Calculated properties

Formula, Case, Theory, Remark, Number of broken back bonds per cell
"initially clean anatase TiO2(101) after substitution of 2.6 O atoms per nm², each by 2 F", 1.16 nm² supercell, r²SCAN+rVV10, -, 0.0
reconstructed clean β-Si3N4(0001) surface after replacement of 0.7 N atoms per nm² with 3 Cl each, 1.50 nm² supercell, r²SCAN+rVV10, "a rebuilt layer, which a real surface needn't reach", 2
"AlN(0001), with NH2 on three in four of the top Al atoms and NH3 on the rest, after replacing 1.0 NH2 per nm² by Cl", 1.00 nm² cell, r²SCAN+rVV10, the polar slab has an unscreened field, 0.0
initially clean m-HfO2(-111) with substitutional S_O at an areal density of 6.9 nm⁻², 1.31 nm² supercell, r²SCAN+rVV10, "a rebuilt layer, which a real surface needn't reach", 3
initially unpassivated copper (111) surface with oxygen adsorbed to an areal density of 9.1 atoms/nm², 0.66 nm² supercell, r²SCAN+rVV10, "a rebuilt layer, which a real surface needn't reach", 29
"α-quartz SiO2(0001) with 9.7 nm⁻² geminal silanols, after Cl substitution of 9.7 nm⁻² OH", 1.44 nm² supercell, r²SCAN+rVV10, "a rebuilt layer, which a real surface needn't reach", 1
"HCl/Ge(100) at a coverage of 6.3 HCl per nm², starting from the clean p(2×2) buckled-dimer surface", 1.28 nm² supercell, r²SCAN+rVV10, "a rebuilt layer, which a real surface needn't reach", 4